First-principles data

compound & case & functional & remark & result \\
\hline
amorphous GeSe$_2$ network & one N2 molecule, at one cell's bottleneck, in a ring of 10 Ge and 10 Se atoms, centred 2.47 Å from the nearest atom of the undisturbed glass, closest contact N to Se 2.96 Å & transition-state theory on r²SCAN+rVV10 & not checked against measurements; a learned potential made the glass; the top is approximate, as no saddle converged; uncertain by an order of magnitude or more; a real film may be far more permeable & decadic logarithm of the gas permeability coefficient in mol·m⁻¹·s⁻¹·Pa⁻¹ for that cell at infinite dilution and 25 °C -22.9; decadic logarithm of the gas permeability coefficient in mol·m⁻¹·s⁻¹·Pa⁻¹ for that cell at infinite dilution and 200 °C -19.8; decadic logarithm of the gas permeability coefficient in mol·m⁻¹·s⁻¹·Pa⁻¹ for that cell at infinite dilution and 400 °C -18.1 \\
amorphous TiSi$_2$O$_6$ network & one Cl2 molecule, at one cell's bottleneck, in a ring of 4 Ti, 5 Si and 9 O atoms, centred 1.96 Å from the nearest atom of the undisturbed glass, closest contact Cl to O 2.65 Å & transition-state theory on r²SCAN+rVV10 & not checked against measurements; a learned potential made the glass; for the intact gas, which may also react with the glass; uncertain by an order of magnitude or more; a real film may be far more permeable & decadic logarithm of the gas permeability coefficient in mol·m⁻¹·s⁻¹·Pa⁻¹ for that cell at infinite dilution and 200 °C -35.8; decadic logarithm of the gas permeability coefficient in mol·m⁻¹·s⁻¹·Pa⁻¹ for that cell at infinite dilution and 400 °C -30.0; decadic logarithm of the gas permeability coefficient in mol·m⁻¹·s⁻¹·Pa⁻¹ for that cell at infinite dilution and 900 °C -24.0 \\
amorphous GeS2 & one HF molecule & transition-state theory on rev-vdW-DF2 on r²SCAN+rVV10 geometries & not checked against measurements; a learned potential made the glass; may hold only below about 10^4 Pa; uncertain by an order of magnitude or more; a real film may be far more permeable & common logarithm of the infinite-dilution permeability in mol m⁻¹ s⁻¹ Pa⁻¹ at T = 25 °C (median of 5 supercells) -15.1 \\
amorphous TiO2 & one triplet O2 molecule, at one cell's bottleneck, centred 1.75 Å from the nearest atom of the undisturbed glass, closest contact O to O 2.00 Å & transition-state theory on r²SCAN+rVV10 & not checked against measurements; a learned potential made the glass; bonds of the glass change; the search can miss sites where the gas takes an electron or reacts; what the saddle joins is unconfirmed; the gas is partly an ion, which semilocal DFT favours; some of the gas's spin passes to the glass; a lower path may be missing; the top is approximate, as no saddle converged; uncertain by an order of magnitude or more; a real film may be far more permeable & decadic logarithm of the gas permeability coefficient in mol·m⁻¹·s⁻¹·Pa⁻¹ for that cell at infinite dilution and 25 °C -75.4; decadic logarithm of the gas permeability coefficient in mol·m⁻¹·s⁻¹·Pa⁻¹ for that cell at infinite dilution and 200 °C -53.3; decadic logarithm of the gas permeability coefficient in mol·m⁻¹·s⁻¹·Pa⁻¹ for that cell at infinite dilution and 400 °C -42.1 \\
organosilica glass (SiCOH) with equimolar CH3 and Si (model composition Si$_{22}$C$_{22}$O$_{33}$H$_{66}$) & one Cl2 molecule & transition-state theory on rev-vdW-DF2 on r²SCAN+rVV10 geometries & not checked against measurements; the glass is a bond-switching model; for the intact gas, which may also react with the glass; uncertain by an order of magnitude or more; a real film may be far more permeable; in some cells what the saddle joins is unconfirmed, or the barrier is only a lower bound for its path, or a lower path may be missing, or one of the path's saddles is unconfirmed, so the barrier may be too low, or the top is approximate, as no saddle converged & common logarithm of the infinite-dilution permeability in mol m⁻¹ s⁻¹ Pa⁻¹ at T = 25 °C (median of 5 supercells) -25.0; common logarithm of the infinite-dilution permeability in mol m⁻¹ s⁻¹ Pa⁻¹ at T = 200 °C (median of 5 supercells) -21.5; common logarithm of the infinite-dilution permeability in mol m⁻¹ s⁻¹ Pa⁻¹ at T = 400 °C (median of 5 supercells) -19.7 \\
amorphous ZrSiO$_4$ network & one triplet O2 molecule & transition-state theory on r²SCAN+rVV10 & not checked against measurements; a learned potential made the glass; the search can miss sites where the gas takes an electron or reacts; uncertain by an order of magnitude or more; a real film may be far more permeable; in some cells a lower path may be missing & common logarithm of the infinite-dilution permeability in mol m⁻¹ s⁻¹ Pa⁻¹ at T = 25 °C (median of 5 supercells) -50.1; common logarithm of the infinite-dilution permeability in mol m⁻¹ s⁻¹ Pa⁻¹ at T = 200 °C (median of 5 supercells) -37.3; common logarithm of the infinite-dilution permeability in mol m⁻¹ s⁻¹ Pa⁻¹ at T = 400 °C (median of 5 supercells) -30.8; common logarithm of the infinite-dilution permeability in mol m⁻¹ s⁻¹ Pa⁻¹ at T = 900 °C (median of 5 supercells) -24.1 \\
amorphous MgAl$_2$O$_4$ network & one N2 molecule, at one cell's bottleneck, in a ring of 4 Al, 1 Mg and 5 O atoms, centred 1.09 Å from the nearest atom of the undisturbed glass, closest contact N to Mg 2.26 Å & transition-state theory on r²SCAN+rVV10 & not checked against measurements; a learned potential made the glass; bonds of the glass change; a lower path may be missing; uncertain by an order of magnitude or more; a real film may be far more permeable & decadic logarithm of the gas permeability coefficient in mol·m⁻¹·s⁻¹·Pa⁻¹ for that cell at infinite dilution and 25 °C -91.5; decadic logarithm of the gas permeability coefficient in mol·m⁻¹·s⁻¹·Pa⁻¹ for that cell at infinite dilution and 200 °C -63.5; decadic logarithm of the gas permeability coefficient in mol·m⁻¹·s⁻¹·Pa⁻¹ for that cell at infinite dilution and 400 °C -49.3 \\
Si$_{30}$B$_8$O$_{72}$ model of borosilicate glass with four B for every 15 Si & one He atom & transition-state theory on rev-vdW-DF2 on r²SCAN+rVV10 geometries & not checked against measurements; the glass is a bond-switching model; uncertain by an order of magnitude or more; a real film may be far more permeable & common logarithm of the infinite-dilution permeability in mol m⁻¹ s⁻¹ Pa⁻¹ at T = 25 °C (median of 5 supercells) -17.4; common logarithm of the infinite-dilution permeability in mol m⁻¹ s⁻¹ Pa⁻¹ at T = 200 °C (median of 5 supercells) -15.7; common logarithm of the infinite-dilution permeability in mol m⁻¹ s⁻¹ Pa⁻¹ at T = 400 °C (median of 5 supercells) -14.9; common logarithm of the infinite-dilution permeability in mol m⁻¹ s⁻¹ Pa⁻¹ at T = 900 °C (median of 5 supercells) -14.0 \\
amorphous CaMgSi2O6 & one H2O molecule, at one cell's bottleneck, in a ring of 4 Ca, 1 Si and 5 O atoms, centred 1.83 Å from the nearest atom of the undisturbed glass, closest contact H to O 1.47 Å & transition-state theory on r²SCAN+rVV10 & not checked against measurements; a learned potential made the glass; bonds of the glass change; for the intact gas, which may also react with the glass; uncertain by an order of magnitude or more; a real film may be far more permeable & decadic logarithm of the gas permeability coefficient in mol·m⁻¹·s⁻¹·Pa⁻¹ for that cell at infinite dilution and 200 °C -20.0; decadic logarithm of the gas permeability coefficient in mol·m⁻¹·s⁻¹·Pa⁻¹ for that cell at infinite dilution and 400 °C -18.9; decadic logarithm of the gas permeability coefficient in mol·m⁻¹·s⁻¹·Pa⁻¹ for that cell at infinite dilution and 900 °C -17.7 \\